According to r²SCAN, LiCu2P (space group P-3m1, #164) has a magnetic moment per atom of 0.00 Bohr magnetons per atom.
According to HSE (33% exact exchange) defect calculations, GaAs with a GaP content of 40% and beryllium doping of 10^17.9 cm⁻³, for a growth temperature of 600 °C and an anion share of 0.7 has an acceptor depth of 0.0280 eV.
According to r2SCAN+rVV10, a (110) slab of half-Heusler YNiBi (spin polarization neglected) has a surface energy σ of 1.41 J/m2.
According to HSE06, Li3TaS4 (space group I-42m) has a calculated VBM–CBM gap of 3.18 eV.
At the band alignment in G0W0 (on r2SCAN's bands) level, a (100) slab of lead metatantalate (space group Amm2, #38) shows an IP (G0W0) of 6.63 eV and a one-shot GW electron affinity at the most stable facet of 2.71 eV.
According to VASP (HSE06), H-terminated diamond (111) has a vacuum level relative to the conduction band minimum of -1.45 eV.
According to r²SCAN, Li2MgTi2N4 (space group R3m, #160) has a magnetic moment per atom of 0.00 Bohr magnetons per atom.
At the the study of adsorption in HSE06+D4 (starting from r2SCAN's structures) level, a (100) slab of ScSBr (space group F-43m, #216) shows a HSE06-D4 adsorption energy of CO of -0.56 eV.
At the VASP (PBEsol with hybrid band edges) level, WSe2 with a WS2 content of 30% and tantalum doping of 10^18 cm⁻³, for a growth temperature of 600 °C and an anion share of 0.7 shows a log10 p (cm^-3) of 17.15 and a chemical potential excess over saturation of -0.794 eV.
According to QSGW, RbTlMg2F6 (space group Fm-3m, #225) has a minimum direct band gap (QSGW) of 10.43 eV.
At the r2SCAN+D4 level, BiAsO4 (space group I41/a) shows an electron effective mass for density of states calculations of 1.60 m0, a closest approach in energy of the next band to the lowest conduction band in the vicinity of the CBM of 1.00 eV, an effective electron mass mn* in the direction of lowest mass of 0.56 m0, a m*e along the heaviest axis of 0.70 m0, a splitting between the lowest and next conduction bands at the conduction band minimum of 1.48 eV and a density of states effective mass of holes mdh of 3.00 m0.
According to BEEF-vdW against the same mixture, Rh7Ga8 (space group Pm-3m, #221) (compare: mixture) has a formation energy from competing phases (BEEF-vdW) of 27 meV per atom.
According to r2SCAN+rVV10, tricadmium silicate (space group P4/nmm, #129) has an atomic volume of 12.8 Å³ per atom.
At the DFT code (PBE-D4) level, SiO2 with the STF topology at 309 K and 1.5 bar (unary SF6 adsorption) shows an isosteric heat qst of 45.9 kJ/mol and a barrier to molecular transport through the crystal of 3.69 RT.
According to r²SCAN, tetra-auricupride (CuAu) has a magnetic moment per atom of 0.00 Bohr magnetons per atom.
According to rev-vdW-DF2, PdSnF8 (space group C2/m) has an atomic volume of 13.3 Å³ per atom.
According to r²SCAN, the (0001) surface of HoAuSi (space group P63mc) has a surface energy σ of 1.53 J/m2.
According to HSE06 (33% exact exchange in cubic BN) defect energies in mass action, Be-doped BP (10^19.1 cm⁻³) grown at 1100 °C with an anion share of 0.45 (remark: in holes, at the solubility limit) has a log10 of the maximum achievable doping in cm⁻³ of 18.55.
According to r2SCAN+rVV10, TlBi (space group Pm-3m) has an atomic volume of 30.0 Å³ per atom.
At the HSE06 with PBE spin-orbit shift and PBE potential alignment level, Ga3InAs3Sb with its cation plane in contact with +1% strained germanium (remark: positive if it keeps its carrier in the second material) shows a valence band offset (VBO) of 0.456 eV and a conduction band edge offset of -0.439 eV.
At the r²SCAN level, a (0001) slab of MgAu8 (space group P-31m, #162) (alternative termination) shows a surface energy σ of 0.90 J/m2.
According to NEVPT2, Ra2ScGaO5 (space group P6_3/mmc, #194) has a Cr³⁺ ⁴T2 band energy of 1.80 eV and a ⁴A2→⁴T1(F) transition energy of Cr³⁺ of 2.78 eV.
According to PBE, a (100) slab of Pt2B2N (space group I4/mmm, #139) has a vacuum work function of 5.14 eV.
According to HSE06, Be2PoTe (space group Pmc2_1, #26) has a calculated Eg (direct) of 2.62 eV.